Calculated properties

compound & system & theory & remark & length of the shortest tantalum–tantalum bond [Å] & longest Ta–Ta bond [Å] & surface–adsorbate Ta–F bond length [Å] \\
\hline
pristine Ta(110) & surface Ta atom (bonded to 10 Ta, and to F of the adsorbate; 0.1 Å above the adsorbate-free surface's top heavy atom; one of 4 alike) beside reacted XeF2 (split into Xe (with no bond to the surface) and 2 × F (on Ta)), surface coverage 0.81 nm⁻² & r²SCAN+rVV10 & other products may be lower & 2.78 & 3.31 & 2.31 \\